PET-OMat-S (machine-learned potential) run on ordered Ge0.5Si0.5S2 [I-4], uniaxial ε_[001] = +3%, ε⊥ = 0 finished: ΔE vs. the undeformed cell = 2.595 meV atom⁻¹, axial stress under uniaxial loading (tensile positive) = 1.122 GPa
DFT (r2SCAN) run on platinum disulfide (PtS2), 2D sheet, ε_biax = +4% in plane finished: electron effective mass m* = 0.42 m₀
DFT (PBEsol) run on BeTeO4 [I-4] finished: bulk modulus B0 = 22 GPa
DFT (PBE) run on cubic perovskite PbSnO3 [Pm-3m] (remark: doubtful) finished: harmonic mean of the directional hole effective masses = 1.533 m₀
hybrid DFT (HSE06) run on lithium telluride (Li2Te) [Fm-3m], P = 4 GPa finished: theoretical energy band gap = 2.99 eV
DFT (PBE) run on Ni2AuAg intermetallic [C2/m], opposite spins on successive (100) layers finished: magnetic moment per atom = 0.00 μ_B/atom
PBE+SOC run on L12 AgAu3, +1.5% isotropic strain within the (001) plane finished: mean atomic volume = 17.9 Å³/atom
DFT (PBE) run on iron nickel boride FeNiB2 [Pmn21], -0.75% uniaxial strain parallel to [100] finished: theoretical energy band gap = 0.00 eV
DFT (PBEsol) run on BaCaSb4O12 [P-31m], +1.6% biaxial strain in the (0001) plane finished: unit cell dimension a = 5.390 Å, c-axis lattice parameter = 10.64 Å, crystal density = 5.314 g/cm3, mean nearest-neighbour (NN) spacing = 2.079 Å, min. Sb–1NN distance = 2.012 Å, longest Sb bond length in the first coordination shell = 2.028 Å
DFT (LDA) run on Li7Mg intermetallic [P-6m2], +2.4% biaxial (0001) strain at constant perpendicular cell length finished: average DOS within approximately ±0.2 eV of the Fermi level = 0.494 states/eV per atom
PBE0@PBE run on LiNbO3-type magnesium metastannate, -3% uniaxial strain parallel to [0001] finished: theoretical energy band gap = 4.78 eV [measured: MgSnO3 (phase not stated): optical gap 3.38 eV (film, direct allowed, spray-deposited from 1:1 Mg:Sn solution, annealed at 500 C, Tauc plot)]
r2SCAN+SOC run on Sn2PNCl2, sheet finished: harmonic mean of the directional hole effective masses = 0.273 m₀